Q: What does r2SCAN give for AlMg₂AgS₄ (I4̄, no. 82)?
A: The net moment is 0.00 μB/atom.

Q: What does r2SCAN give for Zr₈YN₉ (I4/mmm, no. 139)?
A: The net moment is 0.00 μB/atom.

Q: What does r2SCAN give for Sc₂Mn₆O₉ (P3̄1m, no. 162)?
A: The net moment is 0.00 μB/atom.

Q: What does r²SCAN+rVV10 give for PdCs₈I₆ (P4/mmm, no. 123)?
A: The net moment is 0.00 μB/atom.

Task: estimate the r2SCAN result for TaGaF₆ (R3̄, no. 148).
Answer: net moment 0.00 μB/atom

Task: estimate the HSEsol result for Zn₁₆Cd₁₅MgTe₃₁S (Cm, no. 8).
Answer: net moment 0.00 μB/atom

Task: estimate the HSE06 result for Al₂CdMg₂BaGe₂O₁₀F₂ (C2, no. 5).
Answer: net moment 0.00 μB/atom

Task: estimate the r²SCAN+D4 result for Ge₂P₂Se₆ (P2₁/c, no. 14).
Answer: net moment 0.00 μB/atom

Q: What does PBEsol give for Ba3In2Sn2Br2 (P63/mmc)?
A: The net moment is 0.00 μB/atom.

Q: What does r2SCAN give for Pd₃NiSi₄ (C2/m, no. 12)?
A: The net moment is 0.00 μB/atom.

Q: What does r2SCAN give for CdCu₂Zr (Fm3̄m, no. 225)?
A: The net moment is 0.00 μB/atom.

Task: estimate the r2SCAN result for TiSi₈N₁₂ (Pm, no. 6).
Answer: net moment 0.00 μB/atom